DFT results

Calculations on interstitial F at the asymmetric 70° grain boundary (10 -6 -4 1)/(8 -6 -2 -9) in hcp Ru (site ranked 3 of 79 from the most stable by a learned potential, 0.99 solute atoms per nm²) with PBEsol (remark: not checked against measurements) yield a segregation energy E_seg, referenced to the lowest-energy site in bulk Ru (negative means segregation is favorable) of -2.82 eV.